Simulation summary

hybrid DFT (HSE06) run on bixbyite In2O3 (Ia-3), Mg on In's site next to a vacancy of In, charge 0, spin 1, on the In site with 6 O at a mean 2.18 Å and the In site with 6 O at a mean 2.19 Å, about C1 symmetry, nucleus: In with 5 O at 2.09 to 2.16 Å, 3.71 Å from the atom with the most spin finished: indium-115 quadrupole coupling constant eQV_zz/h = 257 MHz, electric field gradient asymmetry parameter = 0.14, integrated spin magnetization in the atom's Voronoi volume = 0.002 electrons, s contribution to the site's PAW-sphere spin magnetisation = -0.001 electrons, net p-electron spin within the atom's projector augmented-wave sphere = -0.001 electrons, Nd↑ − Nd↓ in the atom's PAW sphere = 0.001 electrons